NiAl(BO3)2 in P-1 | r2SCAN+U | net magnetization 0.00 μB/atom
Ba2YAsO6 in Fm-3m | DFT (r2SCAN) | net magnetization 0.00 μB/atom
fluorite-type In2Pt | DFT-PBE | net magnetization 0.00 μB/atom
sodium lithium titanium oxide NaLi3TiO4 in I222 | r2SCANh | net magnetization 0.00 μB/atom
lanthanum iridium aluminum arsenide LaIrAl2As in I4mm | DFT-PBE | net magnetization 0.00 μB/atom
Li3SO4Br in R3m | DFT-PBE | net magnetization 0.00 μB/atom
Mg3TeO6 in R-3 | DFT (r2SCAN) | net magnetization 0.00 μB/atom
potassium copper zinc telluride KCuZnTe2 in Cccm | DFT-PBE | net magnetization 0.00 μB/atom
lutetium aluminum fluoride LuAlF6 in R-3 | r2SCAN0 | net magnetization 0.00 μB/atom
Cr2SiO4 in Fddd | r2SCAN+rVV10 | net magnetization 0.00 μB/atom
UGd2O4Se in R-3m | DFT (r2SCAN) | net magnetization 1.50 μB/atom
yttrium copper cobalt oxide Y4CuCo3O12 in P-1 | r2SCAN+U | net magnetization 0.10 μB/atom